Relaxed structures from a DFT study of interstitial O near the interface of amorphous Al2O3 on amorphous In3GaZn2O8

They can include metastable forms and reference structures, such as a clean host or a free molecule. Learned potentials proposed many of the starting structures, and made any amorphous part.

A periodic cell (Al52Ga10In30O159Zn20), relaxed in r2SCAN:
271
Lattice="11 0 0 0 11 0 0 0 26.1985" pbc="T T T"
O 7.588 9.488 0.223
O 0.382 10.07 0.207
In 8.22 3.543 0.366
In 2.668 3.651 0.5
O 5.57 7.179 0.626
Zn 3.673 0.242 0.738
Zn 7.049 0.271 0.839
O 9.184 5.195 1.041
Ga 5.752 5.278 1.041
O 5.992 3.176 1.103
In 3.489 7.428 1.125
In 9.423 9.125 1.097
O 1.332 7.724 1.178
O 3.877 5.205 1.33
In 0.02 6.096 1.423
Zn 10.885 2.182 1.545
O 9.014 2.201 1.706
O 3.286 9.617 1.741
O 3.434 1.885 1.82
Zn 1.355 9.76 1.986
O 5.909 0.091 2.408
O 9.432 7.5 2.419
O 1.857 3.618 2.463
O 0.409 3.92 2.458
O 0.85 0.797 2.583
O 8.872 10.528 2.574
O 6.517 5.611 2.748
In 5.359 2.101 2.754
Zn 8.432 5.726 2.768
O 3.921 7.18 3.203
Ga 2.341 1.711 3.399
Zn 3.906 5.076 3.353
Zn 8.836 2.756 3.536
Ga 10.318 0.078 3.578
O 0.235 9.428 3.642
In 4.228 9.486 3.606
O 0.52 6.482 3.657
O 7.131 1.983 3.959
O 9.326 4.524 4.124
Ga 10.144 7.722 4.147
In 7.23 10.692 4.141
O 4.6 3.471 4.158
O 6.093 8.922 4.214
O 3.486 0.418 4.25
Zn 2.278 7.108 4.308
In 0.515 4.452 4.537
In 6.271 6.863 4.529
O 10.003 1.53 4.608
O 1.704 2.582 4.943
O 2.548 5.284 4.898
O 8.448 7.144 5.007
O 2.908 8.717 5.219
Zn 1.138 9.472 5.399
O 8.828 10.19 5.54
In 6.251 2.883 5.619
O 6.72 4.996 5.682
O 10.776 8.098 5.919
Zn 4.247 0.516 6.021
O 6.293 0.485 5.971
In 8.813 5.048 6.131
In 3.106 3.868 6.21
O 5.102 6.966 6.295
In 9.1 1.083 6.468
Zn 1.149 1.558 6.534
O 10.972 4.844 6.498
O 4.484 2.378 6.63
O 8.069 2.98 6.76
In 8.781 8.442 6.824
O 1.179 10.64 6.875
In 3.835 8.29 7.145
Zn 0.287 6.607 7.155
Zn 5.779 5.502 7.336
O 10.586 1.919 7.552
O 4.235 10.335 7.613
O 2.081 2.827 7.749
O 9.244 6.498 7.687
O 1.728 7.784 7.891
O 7.103 8.774 8.007
In 6.363 10.785 8.001
O 4.113 4.723 8.102
Ga 0.889 9.495 8.248
O 8.299 0.561 8.363
In 3.952 2.558 8.721
O 10.128 9.201 8.818
O 5.902 1.726 8.92
In 7.735 2.785 8.862
O 6.783 4.834 8.915
In 0.342 3.06 9.074
Zn 8.579 5.619 9.288
O 4.316 8.067 9.26
O 9.408 3.875 9.691
Zn 2.257 7.52 9.83
In 6.527 8.198 9.946
O 1.762 9.681 9.873
In 3.9 10.135 9.888
O 3.205 1.099 10.016
In 9.257 0.076 10.127
In 4.794 5.2 10.07
O 6.021 10.242 10.211
O 10.797 1.399 10.408
O 1.81 3.748 10.386
O 8.469 7.228 10.432
Ga 10.126 8.072 10.355
O 0.495 6.912 10.605
Zn 1.434 0.475 10.674
O 4.61 3.249 10.736
Zn 5.937 1.62 10.924
O 7.933 1.667 10.861
O 3.178 6.321 11.065
O 5.991 6.499 11.156
O 9.838 9.538 11.527
Ga 2.97 2.756 11.568
In 9.243 2.927 11.832
In 1.408 5.316 11.838
O 3.716 9.538 12.017
Zn 7.86 6.379 12.151
O 2.08 1.297 12.331
In 4.469 7.483 12.303
O 10.833 4.006 12.418
O 7.951 4.52 12.586
O 5.292 1.231 12.692
O 6.241 8.575 12.662
O 2.882 4.09 12.848
Zn 5.515 10.35 12.778
O 10.006 1.401 13.306
Ga 9.915 8.972 13.298
O 8.699 7.565 13.497
Ga 0.821 1.441 13.614
O 0.62 8.389 13.728
In 2.449 9.481 13.652
O 0.895 5.671 14.009
O 3.389 7.535 14.012
Al 10.949 4.225 14.142
Ga 5.881 2.054 14.198
O 5.673 3.901 14.24
Al 7.527 4.21 14.271
Zn 3.839 4.492 14.358
O 7.691 2.411 14.468
In 7.128 8.51 14.57
O 1.309 10.959 14.594
O 0.927 2.891 14.736
O 6.345 10.454 14.666
O 9.408 9.924 14.823
Al 0.752 7.095 14.942
O 9.439 4.493 15.022
In 9.137 1.079 15.212
O 7.277 5.702 15.343
O 3.061 9.392 15.728
O 5.241 1.572 15.925
O 4.045 5.769 15.9
Al 8.969 5.971 15.94
O 10.209 7.254 15.854
Al 3.635 7.639 15.853
O 5.617 7.682 15.934
O 1.916 6.888 16.222
Al 6.143 0.064 16.284
O 3.004 3.527 16.285
Al 9.765 8.958 16.306
Al 1.817 10.531 16.28
Al 5.768 5.853 16.381
Al 1.226 2.648 16.489
O 8.079 8.462 16.616
O 10.391 2.065 16.693
Al 2.376 5.197 16.696
O 7.828 0.395 16.787
O 2.052 1.151 16.893
Al 4.54 2.874 16.948
O 0.283 9.723 16.948
O 0.648 4.315 17.052
O 5.738 4.184 17.218
Al 9.782 3.588 17.396
O 5.494 9.85 17.39
O 8.891 5.17 17.522
Al 6.535 8.278 17.479
O 8.043 2.891 17.824
O 3.854 7.756 17.863
O 6.62 6.413 17.96
Al 7.27 4.466 18.105
O 2.588 10.268 18.226
Al 7.92 1.234 18.336
Al 4.084 9.411 18.342
O 4.209 2.045 18.45
O 2.55 5.31 18.453
Al 2.547 1.15 18.716
Al 0.835 9.629 18.683
O 1.435 2.587 18.84
Al 2.71 6.971 18.953
Al 1.105 4.384 19.086
O 6.473 0.616 19.155
O 10.193 3.508 19.195
O 1.331 8.012 19.174
O 6.829 8.564 19.234
O 10.153 9.101 19.286
O 9.326 0.902 19.368
O 0.037 5.769 19.455
O 0.777 0.218 19.576
Al 10.885 1.869 19.551
Al 7.217 6.837 19.682
O 7.508 4.759 19.866
Al 10.666 7.453 19.925
Al 5.081 1.564 19.953
Al 9.437 5.054 19.976
O 8.922 6.827 20.06
O 4.531 9.377 20.135
Al 6.381 10.014 20.274
Al 9.486 10.374 20.263
O 3.359 0.899 20.398
O 3.426 6.803 20.555
O 5.933 2.852 20.942
O 1.819 4.34 20.921
O 5.934 6.419 20.859
O 7.974 10.221 21.06
O 0.423 1.92 21.295
Al 6.15 4.663 21.292
Al 4.824 7.786 21.299
O 5.579 0.383 21.373
Al 0.949 0.206 21.475
Al 3.793 10.497 21.472
Al 2.944 5.515 21.646
O 0.161 7.439 21.639
O 2.075 9.839 21.551
O 9.85 4.648 21.661
O 10.407 10.416 21.75
O 6.165 8.802 21.965
Al 1.365 3.111 22.103
O 4.378 4.583 22.16
Al 6.534 1.685 22.255
Al 1.708 8.167 22.4
Al 0.127 5.766 22.554
O 3.622 8.285 22.591
Al 7.568 9.558 22.641
O 8.195 2.269 22.665
O 7.19 4.853 22.816
O 1.902 6.314 22.827
O 2.783 2.403 22.962
Al 8.809 4.051 22.966
O 3.999 10.908 23.28
O 1.033 0.429 23.433
Al 4.184 3.373 23.43
O 0.673 4.048 23.384
Al 10.439 9.971 23.432
O 8.979 8.874 23.466
O 7.068 0.069 23.557
O 5.621 2.365 23.64
O 9.868 5.898 23.823
Al 2.677 0.861 23.865
O 0.746 8.809 23.879
O 4.988 6.424 24.053
Al 8.518 1.433 24.232
Al 6.542 5.768 24.218
Al 4.13 7.892 24.22
Al 5.436 10.777 24.324
Al 9.24 7.375 24.446
O 9.838 0.293 24.562
O 9.333 3.361 24.598
O 7.539 7.118 24.842
O 5.382 9.081 24.807
Al 0.045 3.849 24.999
O 4.052 3.362 25.204
Al 0.557 0.583 25.324
O 2.808 8.03 25.363
O 2.374 0.636 25.544
O 7.462 1.772 25.619
Al 5.697 2.534 25.558
O 6.587 4.626 25.56
Al 1.023 8.41 25.647
O 5.206 0.735 25.791
O 10.255 7.769 25.833
Al 6.546 8.222 25.838
O 0.43 2.294 25.868
O 0.988 4.873 26.1

A periodic cell (Al52Ga10In30O159Zn20), relaxed in r2SCAN:
271
Lattice="11 0 0 0 11 0 0 0 26.1985" pbc="T T T"
O 7.557 9.441 0.247
O 0.349 10.045 0.189
In 8.241 3.522 0.368
In 2.652 3.686 0.514
O 5.54 7.128 0.627
Zn 3.632 0.268 0.748
Zn 6.947 0.216 0.801
O 9.136 5.21 1.036
O 5.994 3.174 1.132
Ga 5.748 5.241 1.073
In 3.469 7.422 1.145
In 9.407 9.108 1.11
O 1.314 7.732 1.185
In 10.983 6.114 1.31
O 3.857 5.176 1.402
Zn 10.953 2.07 1.468
O 9.137 2.281 1.735
O 3.282 9.622 1.742
O 3.404 1.922 1.848
Zn 1.339 9.716 2
O 1.338 3.295 2.137
O 5.883 0.103 2.425
O 9.493 7.488 2.443
O 0.875 0.69 2.584
O 1.053 4.656 2.571
O 8.879 10.536 2.572
In 5.346 2.111 2.786
O 6.537 5.626 2.771
Zn 8.469 5.73 2.797
O 3.936 7.228 3.213
Ga 2.317 1.661 3.403
Zn 4.008 5.161 3.426
Ga 10.316 0.062 3.6
Zn 8.901 2.775 3.566
In 4.263 9.512 3.594
O 0.229 9.427 3.702
O 7.173 2.002 3.943
O 0.553 6.633 3.916
O 9.422 4.542 4.14
In 7.247 10.719 4.143
O 4.656 3.511 4.183
Ga 10.155 7.796 4.219
O 6.133 8.938 4.189
O 3.515 0.442 4.257
Zn 2.331 7.172 4.376
O 10.066 1.536 4.615
In 0.59 4.57 4.609
In 6.339 6.9 4.562
O 1.743 2.648 4.884
O 2.669 5.351 4.962
O 8.486 7.186 5.042
O 2.98 8.785 5.264
Zn 1.185 9.494 5.431
O 8.837 10.22 5.536
In 6.298 2.896 5.62
O 6.773 5.019 5.69
Zn 4.268 0.523 6.036
O 6.311 0.498 5.97
O 10.766 8.219 6.051
In 3.18 3.882 6.211
In 8.863 5.064 6.156
O 5.195 7.023 6.34
In 9.136 1.1 6.47
Zn 1.178 1.606 6.497
O 4.532 2.383 6.637
O 0.018 4.873 6.576
O 8.107 2.997 6.761
In 8.791 8.489 6.885
O 1.23 10.694 6.89
Zn 0.301 6.665 7.175
In 3.888 8.315 7.184
Zn 5.832 5.524 7.352
O 10.622 1.964 7.526
O 4.269 10.366 7.644
O 2.122 2.848 7.727
O 9.248 6.521 7.707
O 1.777 7.818 7.909
In 6.386 10.822 8.018
O 4.161 4.741 8.107
O 7.135 8.823 8.084
Ga 0.912 9.524 8.242
O 8.333 0.587 8.362
In 3.983 2.577 8.725
O 5.934 1.756 8.92
In 7.768 2.806 8.869
O 6.818 4.842 8.932
O 10.156 9.239 8.852
In 0.372 3.098 9.049
Zn 8.601 5.643 9.309
O 4.356 8.103 9.306
O 9.439 3.898 9.695
Zn 2.282 7.542 9.845
O 1.777 9.71 9.877
In 3.91 10.168 9.905
O 3.214 1.136 10.029
In 6.556 8.257 10.036
In 9.284 0.088 10.13
In 4.831 5.209 10.08
O 6.027 10.309 10.251
O 10.809 1.434 10.397
O 1.829 3.759 10.381
Ga 10.155 8.093 10.377
O 8.496 7.249 10.458
O 0.522 6.931 10.622
Zn 1.435 0.498 10.671
O 4.636 3.259 10.741
Zn 5.966 1.617 10.926
O 7.959 1.677 10.862
O 3.199 6.324 11.066
O 6.019 6.497 11.181
O 9.854 9.557 11.548
Ga 2.991 2.75 11.557
In 9.282 2.931 11.82
In 1.43 5.318 11.844
O 3.723 9.546 12.025
Zn 7.889 6.362 12.157
O 2.086 1.3 12.333
In 4.483 7.49 12.299
O 10.849 4.025 12.433
O 7.981 4.51 12.598
O 6.265 8.602 12.617
O 5.291 1.251 12.692
O 2.89 4.08 12.844
Zn 5.515 10.37 12.768
O 10.014 1.406 13.306
Ga 9.919 8.974 13.309
O 8.702 7.564 13.504
Ga 0.83 1.44 13.618
In 2.447 9.474 13.647
O 0.62 8.378 13.735
O 0.919 5.662 14.036
O 3.4 7.532 14.005
Ga 5.88 2.065 14.2
O 5.681 3.911 14.24
Al 10.962 4.224 14.16
Al 7.536 4.203 14.277
Zn 3.844 4.497 14.349
O 7.69 2.407 14.482
In 7.125 8.51 14.555
O 1.301 10.947 14.586
O 0.931 2.881 14.747
O 6.331 10.442 14.658
O 9.402 9.923 14.829
Al 0.75 7.093 14.955
O 9.453 4.481 15.057
In 9.141 1.075 15.21
O 7.285 5.694 15.347
O 3.063 9.386 15.721
Al 3.637 7.636 15.846
O 5.236 1.568 15.92
O 4.042 5.764 15.891
O 10.209 7.251 15.866
O 5.616 7.676 15.918
Al 8.968 5.972 15.957
O 1.921 6.894 16.23
Al 6.135 0.058 16.274
O 3 3.523 16.286
Al 9.758 8.956 16.313
Al 1.816 10.521 16.27
Al 5.765 5.845 16.371
Al 1.229 2.639 16.504
O 8.072 8.451 16.611
O 10.391 2.05 16.698
Al 2.373 5.193 16.684
O 7.82 0.385 16.778
O 2.062 1.138 16.879
Al 4.532 2.866 16.945
O 0.282 9.718 16.938
O 0.641 4.316 17.042
O 5.728 4.178 17.211
Al 9.775 3.585 17.372
O 5.489 9.844 17.382
O 8.884 5.169 17.54
Al 6.527 8.272 17.47
O 8.034 2.885 17.806
O 3.857 7.748 17.858
O 6.607 6.409 17.951
Al 7.257 4.455 18.099
O 2.584 10.256 18.22
Al 7.91 1.228 18.324
Al 4.08 9.403 18.334
O 4.201 2.034 18.445
O 2.544 5.303 18.442
Al 2.54 1.135 18.705
Al 0.827 9.619 18.671
O 1.424 2.574 18.804
Al 2.7 6.965 18.936
Al 1.095 4.375 19.066
O 6.464 0.611 19.151
O 10.187 3.496 19.174
O 1.318 8.002 19.162
O 6.816 8.559 19.227
O 10.137 9.091 19.261
O 9.312 0.888 19.357
O 0.03 5.76 19.448
Al 10.874 1.855 19.526
O 0.77 0.206 19.558
Al 7.199 6.83 19.672
Al 5.07 1.559 19.948
O 7.484 4.75 19.857
Al 9.421 5.044 19.943
Al 10.651 7.443 19.908
O 8.908 6.818 20.035
O 4.52 9.373 20.13
Al 9.465 10.356 20.247
Al 6.368 10.01 20.266
O 3.344 0.896 20.394
O 3.407 6.798 20.544
O 5.91 2.849 20.94
O 1.824 4.314 20.888
O 5.917 6.415 20.852
O 7.958 10.205 21.061
O 0.416 1.901 21.269
Al 6.131 4.658 21.285
Al 4.802 7.777 21.293
O 5.567 0.379 21.368
Al 0.938 0.186 21.463
O 2.07 9.819 21.534
Al 3.782 10.494 21.462
O 9.817 4.638 21.629
Al 2.925 5.501 21.626
O 0.134 7.436 21.627
O 10.398 10.384 21.725
O 6.135 8.795 21.968
Al 1.364 3.089 22.07
O 4.36 4.583 22.161
Al 6.508 1.686 22.256
Al 1.693 8.148 22.383
Al 0.094 5.748 22.525
O 3.601 8.255 22.596
Al 7.536 9.547 22.639
O 8.171 2.254 22.66
O 7.166 4.84 22.808
O 1.87 6.292 22.8
O 2.774 2.406 22.965
Al 8.792 4.051 22.951
O 0.633 4.026 23.326
O 3.989 10.898 23.273
O 1.037 0.418 23.398
Al 4.168 3.381 23.442
Al 10.395 9.915 23.396
O 8.94 8.831 23.453
O 7.041 0.05 23.568
O 5.605 2.368 23.649
O 9.822 5.872 23.786
Al 2.671 0.858 23.855
O 0.726 8.795 23.867
O 4.968 6.398 24.076
Al 8.503 1.418 24.226
Al 6.518 5.73 24.224
Al 4.109 7.867 24.224
Al 5.412 10.759 24.332
Al 9.209 7.337 24.44
O 9.813 0.246 24.509
O 9.306 3.344 24.581
O 5.357 9.06 24.823
Al 0.039 3.781 24.942
O 7.516 7.074 24.859
O 4.034 3.361 25.22
Al 0.537 0.524 25.259
O 2.786 7.999 25.368
O 2.357 0.583 25.526
O 6.559 4.562 25.547
O 7.467 1.749 25.643
Al 5.703 2.561 25.563
Al 1.009 8.408 25.637
O 5.193 0.735 25.799
O 0.388 2.22 25.764
O 10.243 7.731 25.823
Al 6.517 8.178 25.845
O 0.951 4.84 26.015

A periodic cell (Al52Ga10In30O159Zn20), relaxed in r2SCAN:
271
Lattice="11 0 0 0 11 0 0 0 26.1985" pbc="T T T"
O 7.558 9.441 0.247
O 0.349 10.045 0.189
In 8.241 3.522 0.368
In 2.652 3.686 0.513
O 5.541 7.128 0.627
Zn 3.632 0.268 0.748
Zn 6.947 0.216 0.802
O 9.136 5.21 1.036
O 5.995 3.174 1.132
Ga 5.749 5.241 1.073
In 3.469 7.422 1.145
In 9.407 9.108 1.11
O 1.315 7.732 1.185
In 10.983 6.114 1.308
O 3.858 5.176 1.402
Zn 10.953 2.071 1.468
O 9.137 2.28 1.736
O 3.283 9.621 1.742
O 3.404 1.921 1.848
Zn 1.339 9.716 2
O 1.339 3.296 2.137
O 5.883 0.102 2.425
O 9.493 7.488 2.442
O 0.875 0.69 2.583
O 1.053 4.657 2.571
O 8.879 10.536 2.571
In 5.347 2.111 2.786
O 6.538 5.625 2.77
Zn 8.47 5.73 2.797
O 3.936 7.227 3.213
Ga 2.317 1.661 3.403
Zn 4.008 5.16 3.426
Ga 10.316 0.062 3.599
Zn 8.901 2.774 3.566
In 4.263 9.511 3.594
O 0.23 9.428 3.702
O 7.173 2.002 3.943
O 0.553 6.633 3.917
O 9.423 4.542 4.14
In 7.247 10.719 4.143
O 4.657 3.509 4.183
Ga 10.155 7.796 4.219
O 6.133 8.938 4.189
O 3.513 0.441 4.258
Zn 2.331 7.171 4.376
O 10.066 1.535 4.615
In 0.59 4.57 4.609
In 6.339 6.899 4.562
O 1.742 2.648 4.884
O 2.669 5.35 4.961
O 8.486 7.185 5.041
O 2.98 8.784 5.264
Zn 1.184 9.494 5.431
O 8.835 10.22 5.537
In 6.297 2.895 5.62
O 6.773 5.018 5.69
Zn 4.267 0.522 6.036
O 6.31 0.497 5.97
O 10.765 8.219 6.051
In 3.179 3.882 6.213
In 8.862 5.063 6.155
O 5.194 7.022 6.34
In 9.136 1.099 6.47
Zn 1.177 1.606 6.498
O 4.531 2.383 6.637
O 0.018 4.872 6.576
O 8.107 2.996 6.76
In 8.79 8.489 6.885
O 1.229 10.694 6.89
Zn 0.3 6.665 7.174
In 3.888 8.314 7.184
Zn 5.832 5.523 7.352
O 10.621 1.964 7.526
O 4.268 10.366 7.644
O 2.121 2.847 7.728
O 9.247 6.52 7.707
O 1.776 7.818 7.909
In 6.386 10.821 8.018
O 4.161 4.741 8.107
O 7.134 8.822 8.084
Ga 0.911 9.524 8.242
O 8.333 0.587 8.362
In 3.982 2.577 8.725
O 5.934 1.755 8.92
In 7.768 2.805 8.869
O 6.817 4.841 8.932
O 10.155 9.239 8.853
In 0.372 3.097 9.05
Zn 8.6 5.643 9.309
O 4.356 8.103 9.306
O 9.438 3.897 9.695
Zn 2.281 7.542 9.844
O 1.776 9.71 9.877
In 3.91 10.167 9.905
O 3.214 1.135 10.029
In 6.555 8.256 10.036
In 9.283 0.088 10.131
In 4.83 5.208 10.08
O 6.027 10.309 10.251
O 10.808 1.433 10.397
O 1.828 3.759 10.382
Ga 10.154 8.092 10.377
O 8.496 7.248 10.458
O 0.522 6.931 10.622
Zn 1.435 0.497 10.671
O 4.636 3.259 10.741
Zn 5.966 1.616 10.926
O 7.959 1.677 10.862
O 3.198 6.323 11.066
O 6.019 6.496 11.181
O 9.854 9.556 11.548
Ga 2.991 2.749 11.558
In 9.282 2.93 11.821
In 1.429 5.318 11.844
O 3.723 9.545 12.025
Zn 7.889 6.361 12.158
O 2.086 1.3 12.333
In 4.483 7.489 12.3
O 10.848 4.024 12.434
O 7.98 4.509 12.599
O 6.265 8.602 12.617
O 5.291 1.251 12.692
O 2.89 4.08 12.844
Zn 5.514 10.369 12.768
O 10.014 1.405 13.306
Ga 9.919 8.973 13.309
O 8.702 7.563 13.505
Ga 0.83 1.44 13.618
In 2.446 9.473 13.648
O 0.62 8.377 13.735
O 0.919 5.662 14.036
O 3.4 7.532 14.005
Ga 5.88 2.064 14.2
O 5.681 3.91 14.24
Al 10.962 4.223 14.161
Al 7.536 4.202 14.278
Zn 3.845 4.496 14.349
O 7.69 2.407 14.483
In 7.125 8.509 14.555
O 1.301 10.946 14.586
O 0.931 2.881 14.747
O 6.33 10.441 14.658
O 9.402 9.922 14.829
Al 0.75 7.092 14.955
O 9.453 4.481 15.058
In 9.141 1.075 15.21
O 7.284 5.694 15.348
O 3.063 9.386 15.721
Al 3.637 7.636 15.847
O 5.236 1.568 15.92
O 4.042 5.764 15.892
O 10.209 7.251 15.867
O 5.616 7.676 15.918
Al 8.967 5.973 15.957
O 1.921 6.894 16.23
Al 6.135 0.058 16.274
O 3 3.523 16.286
Al 9.758 8.955 16.313
Al 1.815 10.521 16.27
Al 5.764 5.845 16.371
Al 1.229 2.639 16.504
O 8.072 8.45 16.611
O 10.391 2.05 16.698
Al 2.373 5.193 16.684
O 7.82 0.384 16.778
O 2.062 1.138 16.879
Al 4.532 2.866 16.945
O 0.282 9.718 16.938
O 0.641 4.316 17.042
O 5.728 4.178 17.211
Al 9.775 3.585 17.371
O 5.489 9.844 17.382
O 8.884 5.169 17.54
Al 6.527 8.272 17.47
O 8.034 2.885 17.806
O 3.857 7.748 17.858
O 6.607 6.409 17.951
Al 7.257 4.455 18.099
O 2.584 10.256 18.221
Al 7.91 1.228 18.324
Al 4.081 9.403 18.335
O 4.201 2.034 18.445
O 2.544 5.303 18.442
Al 2.54 1.135 18.705
Al 0.827 9.619 18.671
O 1.424 2.574 18.804
Al 2.7 6.965 18.937
Al 1.095 4.375 19.066
O 6.464 0.611 19.151
O 10.187 3.496 19.174
O 1.318 8.002 19.162
O 6.816 8.559 19.228
O 10.137 9.091 19.261
O 9.312 0.888 19.358
O 0.03 5.76 19.448
Al 10.874 1.855 19.526
O 0.77 0.206 19.558
Al 7.199 6.83 19.673
Al 5.07 1.559 19.948
O 7.484 4.75 19.857
Al 9.421 5.044 19.943
Al 10.651 7.443 19.908
O 8.908 6.818 20.035
O 4.52 9.373 20.13
Al 9.465 10.356 20.247
Al 6.368 10.01 20.266
O 3.344 0.896 20.394
O 3.408 6.798 20.544
O 5.91 2.849 20.94
O 1.824 4.314 20.889
O 5.917 6.415 20.852
O 7.959 10.205 21.061
O 0.416 1.901 21.269
Al 6.132 4.658 21.284
Al 4.802 7.777 21.293
O 5.567 0.379 21.368
Al 0.938 0.186 21.462
O 2.07 9.818 21.534
Al 3.782 10.494 21.462
O 9.818 4.638 21.629
Al 2.926 5.501 21.626
O 0.135 7.436 21.627
O 10.398 10.384 21.725
O 6.135 8.795 21.968
Al 1.364 3.089 22.07
O 4.361 4.583 22.161
Al 6.509 1.687 22.256
Al 1.693 8.148 22.383
Al 0.094 5.748 22.525
O 3.601 8.255 22.597
Al 7.536 9.547 22.639
O 8.171 2.254 22.66
O 7.166 4.84 22.808
O 1.87 6.292 22.8
O 2.774 2.405 22.965
Al 8.792 4.051 22.951
O 0.633 4.026 23.326
O 3.99 10.898 23.273
O 1.037 0.418 23.398
Al 4.168 3.381 23.441
Al 10.395 9.916 23.396
O 8.941 8.831 23.453
O 7.042 0.05 23.568
O 5.606 2.368 23.649
O 9.822 5.872 23.786
Al 2.671 0.858 23.855
O 0.727 8.795 23.867
O 4.968 6.397 24.076
Al 8.503 1.418 24.226
Al 6.519 5.73 24.223
Al 4.109 7.866 24.225
Al 5.412 10.759 24.332
Al 9.209 7.337 24.439
O 9.813 0.246 24.51
O 9.306 3.344 24.581
O 5.357 9.06 24.823
Al 0.039 3.781 24.942
O 7.516 7.074 24.859
O 4.034 3.361 25.22
Al 0.538 0.524 25.259
O 2.786 7.998 25.368
O 2.358 0.582 25.526
O 6.56 4.562 25.547
O 7.468 1.749 25.643
Al 5.703 2.56 25.563
Al 1.01 8.408 25.637
O 5.193 0.735 25.799
O 0.389 2.22 25.764
O 10.243 7.73 25.822
Al 6.518 8.178 25.844
O 0.951 4.84 26.015
